r2SCAN-L gives Ru4CoNi3Al8 [#139] (remark: doubtful: it includes the strain energy of another functional's geometry) an energy of mixing from RuCoAl2 and RuNiAl2 in the P4/mmm structure of -9.226 meV/atom.